Calculated properties

crystal; space group; case; theory; remark; result
Heusler FeCo2Ge; Fm-3m; neutral V(Ge) defect, supercell size: 32 atoms; SCAN; doubtful; "electronic DOS in a window of about ±0.4 eV centered on the Fermi energy 0.241 states/eV per atom; spin polarisation near the Fermi level 49.63 %"
hexagonal Ti2GaAs3; P-6m2; -; GGA-PBEsol; -; electronic DOS in a window of about ±0.4 eV centered on the Fermi energy 0.497 states/eV per atom
trigonal ThNiIn; P31m; Mg(In) defect, site fraction 1/9; GGA-PBEsol; -; electronic DOS in a window of about ±0.4 eV centered on the Fermi energy 0.674 states/eV per atom
tetragonal MoGeSi; I4mm; neutral Ge(Mo) defect, supercell size: 27 atoms; AM05; -; electronic DOS in a window of about ±0.4 eV centered on the Fermi energy 0.268 states/eV per atom